* Tl2SeBr2Cl4 [I4/mmm, no. 139]: HSE06 calculated direct band gap 2.93 eV, calculated fundamental gap including spin–orbit effects 2.56 eV, calculated direct band gap with SOC 2.89 eV
* Y4TiSi2O9F6 [Cmcm, no. 63]: HSE06 calculated direct band gap 4.58 eV, calculated fundamental gap including spin–orbit effects 4.58 eV
* Li2Tl3NpS6 [C2/m, no. 12]: HSE06 calculated direct band gap 1.68 eV
* C14H17N3O4 [P-1, no. 2]: HSE06 calculated direct band gap 3.13 eV, calculated fundamental gap including spin–orbit effects 3.09 eV